cubic Lu4NO3 in Pm-3m, No. 221; optB86b-vdW; density of states within about 0.2 eV of the Fermi energy 0.283 states/eV per atom
orthorhombic LuCoC2 in Amm2, No. 38, +1.5% shear strain between [001] and [010]; GGA-PBEsol; density of states within about 0.2 eV of the Fermi energy 0.397 states/eV per atom; elastic strain energy 1.163 meV/atom; τ 2.259 GPa
tetragonal SrAgZn in P4/nmm, No. 129, on the lattice of SrPtZn; r²SCAN; density of states within about 0.2 eV of the Fermi energy 0.563 states/eV per atom; Drude plasma energy ħω_p averaged over directions 5.022 eV; intraband plasma frequency ωp (E ∥ ab) 5.738 eV; c-axis Drude plasma frequency 3.134 eV; orientation-averaged ρλ product 14.14 10⁻¹⁶ Ω m²; basal-plane ρλ 11.20 10⁻¹⁶ Ω m²
hexagonal Hf4AuSnN2 in P-6m2, No. 187; HSE; density of states within about 0.2 eV of the Fermi energy 0.297 states/eV per atom
tetragonal LaNbSe4 in I41/a, No. 88; r2SCAN+D3(BJ) (remark: doubtful: it includes the strain energy of another functional's geometry); E_f -1.31 eV/atom
triclinic WSCl4 in P-1, No. 2; LDA; calculated minimum vertical band gap 1.685 eV
CrB-type NbB, +1.6% biaxial strain in the (001) plane; LDA; density of states within about 0.2 eV of the Fermi energy 0.257 states/eV per atom; average electron speed at the Fermi level 5.688 10⁵ m/s
Ge3Si11 in R3m, +2.4% uniaxial strain along [1-100], other dimensions held; HSE; frequency of the lowest Γ-point optical mode (negative values denote imaginary frequencies) 56.17 1/cm